DFT results

According to DFT (r2SCAN), the (11-20) surface of Ru in R-3m (6.7 Å film) has a surface energy of 3.4 J/m^2. According to DFT-PBEsol, the (0 0 1) surface plane of gadolinium nickel arsenide GdNi$_{4}$As$_{2}$ in P4$_{2}$/mnm (9.3 Å thick film) has a surface energy of 1.8 J/m^2. According to MACE-MPA-0 (machine-learned potential), the (0 0 1) surface plane of calcium ruthenium germanide CaRu$_{4}$Ge$_{6}$ in I-42m (9.1 Å thick film) has a surface energy of 1.3 J/m^2. According to MACE-MPA-0 (machine-learned potential), the (0 0 1) surface plane of Ti-Ni-Cu compound TiNi$_{2}$Cu in Pmmn (8.7 Å thick film) has a surface energy of 2.0 J/m^2. According to HSE12s, the (110) surface of W5Mo3 in P4/mmm (4.4 Å film) (remark: doubtful: it includes the strain energy of another functional's geometry) has a surface energy of 3.5 J/m^2. At the DFT-PBEsol level, the (1 0 0) surface plane of La-Sc-Al compound LaSc$_{2}$Al$_{2}$ in P4/mbm (17.0 Å thick film) shows a surface energy of 1.4 J/m^2. At the BLYP level, the (1 0 0) surface plane of Ba-Mg-In compound Ba$_{6}$Mg$_{2}$In in Fmmm (6.1 Å thick film) (remark: doubtful: it includes the strain energy of another functional's geometry) shows a surface energy of 0.4 J/m^2. According to PET-MAD-S 1.6 (machine-learned potential), the (1 1 0) surface plane of RbCl$_{2}$F in P4/mmm (8.4 Å thick film) has a surface energy of 0.1 J/m^2.